Computed values

compound, symmetry, functional, result
In12Sn5Te12, #217, r2SCAN+rVV10, B0 30 GPa
Al2N8Sn3Zn3, #7, DFT (r2SCAN), electronic dielectric permittivity εel (r2SCAN meta-GGA) 6.08